orthorhombic Al4Ni3Pt (space group Cmmm, no. 65) by PET-OMat-S (machine-learned potential) → lowest optical phonon at the zone centre (negative if imaginary) 87.03 cm⁻¹
monoclinic Bi2Sb2Se3Te3 (space group C2/m, no. 12) by DFT-PBEsol → formation energy -0.24 eV/atom
orthorhombic NiCoGeSi (space group Pmc21, no. 26) by PET-OMat-S (machine-learned potential) (remark: without LO-TO splitting) → highest zone-center phonon 384 cm-1
trigonal MoTiN2 (space group P-3m1, no. 164) by DFT-PBEsol (remark: doubtful) → density of states within about 0.2 eV of the Fermi level 0.266 states/eV per atom, mean Fermi velocity 3.501 10⁵ m/s
trigonal ordered GaTe0.5Se0.5 (space group P3m1, no. 156) by optB88-vdW (remark: doubtful: it includes the strain energy of another functional's geometry) → formation energy -0.44 eV/atom
hexagonal In2SrP2 (space group P63/mmc, no. 194), (11-20) face, film 8.3 angstroms in thickness by DFT-PBE → calculated band gap 0.42 eV
orthorhombic As2O5 (space group Fdd2, no. 43), neutral V_O center (site 3 of 3), 28-atom host supercell by PBE0@PBE → calculated widest gap near the Fermi level 3.499 eV, calculated gap between filled and empty levels 3.499 eV
rhombohedral GaInPSb (space group R3m, no. 160), neutral P_Sb center, vs. pure elements, 28 atoms/cell by revPBE (remark: doubtful: it includes the strain energy of another functional's geometry) → formation energy -0.78 eV
rhombohedral ordered PbS0.6Se0.4 (space group R-3m, no. 166) by MACE-MPA-0 (machine-learned potential) → volume 28.4 Å³/atom
TiCrS2 (space group P-3m1), (10-10) surface, 8.8 Å film by PET-OMat-S (machine-learned potential) → surface energy 0.61 J/m2
CrIBr2, 2D sheet by vdW-DF2 → ionization potential 6.02 eV
trigonal PbIn6Sr3As5 (space group P3, no. 143), dopants far apart by DFT (LDA) → calculated gap between filled and empty levels 0.000 eV
monoclinic AlGa2BN4 (space group Pm, no. 6), neutral Al_Ga center (site 2 of 2), 32-atom host supercell by DFT-PBEsol → calculated widest gap near the Fermi level 2.590 eV, calculated gap between filled and empty levels 2.590 eV
Mo4Se3S5 (space group Cm), neutral Mo vacancy (site 1 of 4), 24-atom cell, from the pure elements by r2SCAN+D3(BJ) → formation energy 5.74 eV
wurtzite MgTe, (10-10) face, film 12.0 angstroms in thickness by DFT (LDA) → calculated band gap 2.23 eV [measured: bulk MgTe (β, wurtzite, P63mc): band gap = 3.49 eV (direct)]
tetragonal PbHfBa2O6 (space group P4/mmm, no. 123) by MACE-MPA-0 (machine-learned potential) → volume 15.6 Å³/atom